Calculations on N on O's site next to interstitial Zn in wurtzite ZnO [P63mc] (charge +2, spin 1/2, about C1 symmetry, nucleus: Zn with 4 O at 1.92 to 2.26 Å, 1 N at 2.11 Å and 5 Zn at 2.48 to 2.65 Å, part of the defect, 2.11 Å from the atom with the most spin) with DD-PBE0 on HSE06 geometries (remark: the sign means little, as η is near 1) yield an eQV_zz/h (⁶⁷Zn) of 16.3 MHz.